r2SCAN+rVV10 run on Na(110) on NiGe(011) (MnP structure) finished: interface separation energy = 1.50 J m⁻², work of adhesion Wad (at most 2γ_metal) = 0.53 J m⁻², Young contact angle θY = 0 deg, interlayer distance at the interface = 1.73 Å